1. barium ruthenium copper nitride (Ba2RuCuN) (space group P4/mmm): r2SCAN+rVV10 daylight through a 10 nm film 38 %, width of hyperbolic range 0.27 eV, mean interband ε2 from 800 to 2500 nm 15
2. potassium europium copper telluride (KEuCu2Te4) (space group P4mm): r2SCAN+rVV10 states at Fermi level with spin-orbit coupling 0.46 per eV per atom
3. RaCeS3 (space group Pnma): r2SCAN+rVV10 energy of formation -2.2 eV/atom
4. FeSb(P2O7)2 (space group Pna21): r2SCAN+U energy above hull 6 meV/atom, density 3.52 g/cm³, formation energy with spin-orbit coupling -2.212 eV/atom